We ran rev-vdW-DF2 on the band of the symmetric C-H stretch of CH3 bonded to Si (2 modes per cell) at the reacting site after the step N-H* + SiMe3Cl → N-SiMe2Cl* + CH4 on NH2/NH-terminated β-Si3N4(0001) (6.0 NH2 nm⁻², 6.0 NH nm⁻²) (1.5 nm² cell) (remark: such values missed their lab check in r2SCAN+rVV10; the product may have lower forms) and found that its intensity-weighted mean harmonic frequency is 2936 cm^-1.

We ran TASK on r²SCAN+rVV10 geometries on a shorted capacitor of tetragonal (P4mm) PbTiO3 (001) between SrO-ended SrRuO3(001) electrodes (17 cation planes thick, ending in TiO2, at -1% biaxial strain, cubic perovskite SrRuO3 strained to fit the film, abrupt single-domain model) (remark: the same calculation in HSE06 missed its lab check; sensitive to spin; carriers spilled into the film in r2SCAN+rVV10, so barriers and fields reflect a pinned band edge, not the interface) and found that its n-type Schottky barrier with polarisation pointing away from the interface is 1.82 eV, its conduction-band offset from the electrode Fermi level (P toward the interface) is -0.20 eV, its Φp (P pointing away from the interface) is 0.61 eV and its hole barrier height for polarization directed toward the interface is 2.63 eV.

When an O atom (bonded to C, and to Mo of the surface) of intact adsorbed RuCpEt(CO)2 on pristine molybdenum (110) substrate (coverage 0.89 per nm²) is calculated with RPBE ΔSCF on r²SCAN+rVV10 geometries (remark: its lab check passed, but had no case like this), the oxygen 1s electron binding energy below the Fermi level after calibration against a single experimental peak is 530.90 eV.

We ran ωB97M-V//r²SCAN+rVV10 on TiF4 adsorbed on amorphous SiO2 with 4.1 OH per nm² (coverage 0.69 per nm², intact) (remark: the same calculation in r2SCAN+rVV10 missed its lab check; one small patch, and a learned potential made the glass; the surface is metastable, as it has a lower form) and found that its ΔE_ads (negative means binding) is -1.05 eV.

When the H interstitial in C [Fd-3m] (charge -1, D3d symmetry, local vibrational mode: the highest of 2) is calculated with PBEsol at r²SCAN's lattice (remark: rough, as the stretch pulls hard on its neighbours), the harmonic frequency ω is 2496 cm^-1.

When Pt3Ga [I4/mcm] (r2SCAN structure) is calculated with PBEsol + Boltzmann transport with a constant mean free path (remark: the same calculation in r2SCAN missed its lab check; the lattice has imaginary phonons at 295 K in one or more functionals; the mean Hall coefficient's sign depends on the scattering that is assumed), the initial slope dρ_H/dB of the ordinary Hall resistivity for B ∥ a at 295 K (negative if electron-like) is -1.09 ×10⁻¹⁰ m³/C, the low-field ordinary Hall coefficient RH at 295 K for B ∥ c is -0.047 ×10⁻¹⁰ m³/C and the directionally averaged low-field Hall coefficient R0 at T = 295 K is -0.741 ×10⁻¹⁰ m³/C.

We ran HSE06 on r²SCAN+rVV10 geometries on rutile TiO2–SnO2 with (101) superlattice ordering (2 and 1 cation planes in turn, stress-free, space group P21/c) (remark: not checked against measurements; the rutile cell can't hold a distortion that may lower it) and found that its calculated E_gap is 3.85 eV.

When Mn replacing C in 4H-SiC (4H polytype, quasi-cubic (k) C site, charge +2, 3 unpaired electrons, Mn relaxed off the site, like an interstitial beside a vacancy) is calculated with DFT-r2SCAN, the smallest eigenvalue of the on-site force-constant matrix of Mn is 14.0 eV/Å², the on-site IFC of Mn (intermediate axis) is 24.6 eV/Å² and the largest eigenvalue of the on-site force-constant matrix of Mn is 24.6 eV/Å².

When the gas-phase dissociative ionization e⁻ + Ru(Me-amd)(CO)2 → Ru(Me-amd)(CO) + CO⁺ + 2 e⁻ (Me-amd: N,N'-dimethylacetamidinato) is calculated with r²SCAN-D4//ωB97X-D3(BJ) (remark: not checked against measurements), the thermochemical threshold Eth(0 K) is 16.45 eV.

When bare m-ZrO2(-111) with adsorbed CO (coverage 0.75 per nm², intact) is calculated with r²SCAN+rVV10, the shortest bond length between an C atom of the adsorbate and an Zr atom of the surface is 2.56 Å and the largest change in C–O bond distance upon adsorption is -0.004 Å.

We ran DFT-PBEsol on diffusion of the As interstitial or interstitialcy along the Σ19 (331)[1-10] symmetric tilt grain boundary in diamond-cubic Si (charge 0) (remark: not checked against measurements) and found that its energy of the segregated defect minus that of the same defect in bulk Si is -1.59 eV.

When an adlayer of atomic N on Si-terminated HfSi(210) (axes b < c < a) (1.07 nm² cell) is calculated with rev-vdW-DF2 (remark: not checked against measurements; the surface itself rearranges; lies above a mixture of thinner and denser layers in rev-vdW-DF2; may be far too high, as forms that rebuild the surface were set aside), the ΔEf per adsorbate at 15.0 nm^-2 vs. N2(g), mean is -1.13 eV.

We ran r²SCAN+rVV10 on a free-standing (-101) film of 8 cation layers cut from monoclinic (P21/c) Hf0.5Zr0.5O2 (Hf and Zr in alternate planes, 1×2 cell, bare) (remark: not checked against measurements) and found that its surface stress along the 5.21 Å cell edge (tensile positive) is -3.59 N/m, its surface stress σs perpendicular to the 5.21 Å cell vector (negative if compressive) is 1.72 N/m and its absolute shear surface stress along the 5.21 Å lattice vector is 0.00 N/m.

We ran PBE0-D3(BJ)//ωB97X-D3(BJ) on the gas-phase dissociative electron attachment e⁻ + NiCp → Ni⁻ + Cp (remark: not checked against measurements) and found that its thermochemical threshold Eth(0 K) is 1.69 eV.

When a short-circuited Rh(111)/Hf0.5Zr0.5O2(111)/Rh(111) capacitor with the film in the ferroelectric Pca2_1 phase (6 cation planes thick, ordered alloy, fcc Rh strained to fit the film, abrupt single-domain model, polarization counted from cubic fluorite) is calculated with TASK on r²SCAN+rVV10 geometries (remark: the same calculation in HSE06 missed its lab check), the n-type Schottky barrier with polarisation pointing away from the interface is 2.45 eV, the conduction-band offset from the electrode Fermi level (P toward the interface) is 2.56 eV, the Φp (P pointing away from the interface) is 2.87 eV and the hole barrier height for polarization directed toward the interface is 2.76 eV.

When acetone adsorbed on Ru(0001), with a quarter layer of O in hcp hollows (2×2) (coverage 0.99 per nm², intact) is calculated with rev-vdW-DF2, the shortest bond length between an O atom of the adsorbate and an Ru atom of the surface is 2.11 Å.